Calculated properties

Mg₄BeB₇ [P-6m2, #187], spin-orbit: if heavy | r²SCAN with the coupling to phonons | Sommerfeld coefficient γ in r2SCAN, with any correction for spin-orbit coupling: 13.91 mJ/(mol K²)
LiRu₇Rh₄ [P3m1, #156] | r2SCAN | shear modulus: 120 GPa | Young's modulus: 307 GPa
TiFe₃Si₂ (10-13) surface [P-3m1, #164], no spin | r2SCAN | surface energy: 2.84 J/m²
YMoN₂ [Pnma, #62] | r2SCAN | magnetic moment: 0.00 μB per atom